DFT results

compound	symmetry	method	magnetization M [Bohr magnetons per atom]	measured
Fe2GeSi	P21	GGA-PBE	0.5	FeSi0.5Ge0.5 (alloy, P213): saturation moment per atom = 0.1 μB (polycrystal, spontaneous moment)